First-principles data

AgCd2FeO4 [P2/m]
functional: MACE-MPA-0 (machine-learned potential)
lowest optical phonon frequency at Γ (imaginary shown as negative): 25.23 cm-1

rutile SnO2 [P42/mnm], +3% biaxial strain in the (001) plane
functional: RPBE
energy relative to the unstrained structure: 15.75 meV per atom
average in-plane normal stress (+ tensile, − compressive): 6.377 GPa

A-type Lu$_2$O$_3$
functional: r2SCAN meta-GGA
remark: doubtful: it includes the strain energy of another functional's geometry
relative total energy (Ia$\bar{3}$ phase taken as zero): 81.74 meV per atom

Mo1 Pt1 [P$\bar{6}$m2, hexagonal], (0001)-plane biaxial strain: -2%
functional: MEAM (force field)
mean atomic volume: 14.7 Å³ per atom